Calculations on Mg4BC (space group P3m1) with rev-vdW-DF2 yield a density of states within about 0.4 eV of the Fermi level of 0.285 states/eV per atom.